Simulation summary

* gas-phase dissociation HfCl2(NEt2) → HfCl(NEt2) + Cl: B2GP-PLYP-D3(BJ)//ωB97X-D3(BJ) (remark: not checked against measurements; the spin-orbit correction may lower a closed shell slightly too much) BDE at 0 K 5.19 eV
* zircon-type HfO4Si, pair made of interstitial H and interstitial H, charge -1, spin 1/2, about C2 symmetry, nucleus: O with 1 Si at 1.63 Å and 2 Hf at 2.16 to 2.22 Å, 2.4 Å from the atom with the most spin, mean of 2 alike: DD-PBE0 on HSE06 geometries (remark: this charge is never the stable one) ¹⁷O isotropic hyperfine coupling constant -22.6 MHz, ¹⁷O anisotropic hfi parameter (A∥ − a)/2 -3.74 MHz, ¹⁷O quadrupolar coupling constant C_Q -2.95 MHz, net unpaired spin inside the atomic Voronoi polyhedron 0.024 electrons
* otherwise H-passivated 4H-SiC(000-1) surface with bilayer-high steps, reaction CH3* + H* → CH4(g) (recombinative desorption) at two neighbouring atoms of a step's edge (Si-CH3 and Si-H), 2.62 nm² supercell: HSE06-D3(BJ)//r²SCAN+rVV10 (remark: not checked against measurements; a state with two lone dangling bonds may have a lower, spin-polarized form; a structure isn't fully relaxed; its electronic state is in doubt) reaction energy to the separated products 2.95 eV, energy of reaction to the adsorbed products (desorption not included) 2.75 eV, E_des (product) 0.19 eV
* amorphous In-Ga-Zn oxide (In:Ga:Zn = 2:1:3), H atom (of a hydroxyl; nearest O at 1.019 and 1.54 Å; its O has Zn at 2.03 Å (which has 4 O), In at 2.16 Å (5 O), In at 2.41 Å (6 O)) at interstitial H (charge +1; as a hydroxyl; nearest metals Zn at 2.4 Å, Zn at 2.4 Å, In at 2.7 Å, In at 2.8 Å and In at 2.8 Å): r²SCAN (remark: such values missed their lab check, which had only other elements; a learned potential made the glass) C_Q(²H) 0.151 MHz, electric-field-gradient (EFG) asymmetry η 0.08
* gas-phase reaction AlH2(NiPr2) → AlH2(NHiPr) + propene: transition-state theory on CCSD(T)//PBE0-D3(BJ) (remark: not checked against measurements) common logarithm of the unimolecular rate coefficient in the high-pressure limit (s⁻¹), 200 °C -19.4, common logarithm of the unimolecular rate coefficient in the high-pressure limit (s⁻¹), 300 °C -13.6, common logarithm of the unimolecular rate coefficient in the high-pressure limit (s⁻¹), 400 °C -9.5
* dissociation of adsorbed NH2 into adsorbed NH and H on Ir(211): harmonic transition-state theory on rev-vdW-DF2 (remark: this method missed its lab check on barriers) log₁₀ of the forward rate constant k_f (s⁻¹) at 200 °C 0.6, log₁₀ of the forward rate constant k_f (s⁻¹) at 300 °C 2.8, log₁₀ of the forward rate constant k_f (s⁻¹) at 400 °C 4.4, log10 of the site-normalized backward rate constant in s⁻¹ at unit coverages, 300 °C 2.1
* gas-phase reaction SbMe2(vinyl) → SbMe2 + vinyl: a collision-limit estimate on ωB97M-V//PBE0-D3(BJ) (remark: not checked against measurements) upper-bound log10 k(p→∞) at 200 °C, with k in s⁻¹ -12.0, upper-bound log10 k(p→∞) at 300 °C, with k in s⁻¹ -6.6, upper-bound log10 k(p→∞) at 400 °C, with k in s⁻¹ -2.8
* gas-phase dissociative electron attachment e⁻ + Al(MeCp) → Al⁻ + MeCp: B2GP-PLYP-D3(BJ)//ωB97X-D3(BJ) (remark: not checked against measurements) thermochemical threshold at 0 K 3.62 eV
* an isolated pair of neutral Rb and Nb atoms, lowest electronic state found, head-on collision, by centre-of-mass energy: scalar-relativistic MP2 (remark: not checked against measurements; less sure, as one determinant describes the pair poorly) minimum interatomic separation R_min in a collision at 1 eV 2.290 Å, minimum interatomic separation R_min in a collision at 3 eV 2.034 Å
* splitting of chemisorbed Ta(CH3)2Cl2 into adsorbed Ta(CH3)2Cl and a chlorine adatom on Al-terminated Al3Ta(110): harmonic transition-state theory on optB88-vdW//rev-vdW-DF2 (remark: the same calculation in rev-vdW-DF2 missed its lab check on barriers) log₁₀ of the forward rate constant k_f (s⁻¹) at 200 °C 7.6, log₁₀ of the forward rate constant k_f (s⁻¹) at 300 °C 8.5, log₁₀ of the forward rate constant k_f (s⁻¹) at 400 °C 9.2, log10 of the site-normalized backward rate constant in s⁻¹ at unit coverages, 300 °C 9.8
* a free-standing (111) film of 8 cation layers cut from monoclinic (P21/c) Hf0.5Zr0.5O2, Hf and Zr in alternate planes, in-plane lattice relaxed, with areas as cut, bare: r²SCAN+rVV10 (remark: not checked against measurements; the k-mesh can miss a band edge) bulk-based electron affinity of the surface with the higher vacuum level 3.05 eV, EA (bulk band edge, lower-vacuum-level surface) 3.01 eV
* amorphous Al2O3 with 7.2×10¹⁴ OH/cm², reaction [C6H6N]* + Mo(C6H6)2 → [C6H6N]Mo(C6H6)* + C6H6 at a full inhibitor layer of aniline (bound by aniline + OH* → C6H6N* + H2O; 4.5 per nm²), surface cell area 1.11 nm²: rev-vdW-DF2//r²SCAN+rVV10 (remark: not checked against measurements; a structure isn't fully relaxed; one patch of a glass that a learned potential made; the slab has a lower form) reaction energy to the adsorbed products, relative to the separated reactants 2.08 eV, net reaction energy with reactants and products at infinite separation 2.32 eV
* 0.25 ML O(hcp)/Ru(0001)-(2×2), O atom (bonded to S, and to Ru of the surface) of intact adsorbed MeSO3H, adsorption density 0.99 nm⁻²: RPBE ΔSCF on r²SCAN+rVV10 geometries (remark: not checked against measurements; at best metastable, as a reacted form is lower) core-level O 1s binding-energy shift (relative to O bonded to S in gaseous MeSO3H, after adding the adsorbate-free surface's work function) -1.29 eV
* reaction of SiHCl3 with (CH3)3CNH2 to form SiCl3NHC(CH3)3 and H2 in the gas phase: ωB97M-V//ωB97X-D3(BJ) (remark: this method missed its lab check on activation energies) activation enthalpy at 298 K relative to the separated reactants on the singlet surface 139.4 kJ/mol
* near-interface O vacancy in Al2O3/GaN(0001), 1.7 Å into amorphous Al2O3 from interface 2 (N face, (000-1), of GaN), site bonded to 3 Al: HSE (remark: one site in one model; a metastable level; a lower structure may be missing; this method missed its lab check; includes rebonding) Franck–Condon (vertical) charge transition level, +2 → +1, above the GaN valence band edge 3.67 eV, reorganization energy in the final charge state, q = +2 → +1 1.01 eV, Franck–Condon (vertical) charge transition level, +1 → +2, above the GaN valence band edge 0.63 eV, reorganization energy in the final charge state, q = +1 → +2 2.03 eV, mass-weighted structural difference between the equilibrium geometries in charge states +2 and +1 7.1 amu^½ Å
* Si, pair made of S on a lattice site and Sb on a lattice site, charge state 0, C_3v symmetry: HSE06 at r²SCAN's lattice mean bond length d_S–Si from the defect S to its 3 nearest Si atoms (64-atom host supercell) 2.314 Å